DFT results

At the HSE level, GaInO₄Sr (I4̄) shows a calculated energy band gap of 3.8 eV.
According to HSE, AsITe (C2/m) has a calculated energy band gap of 1.0 eV.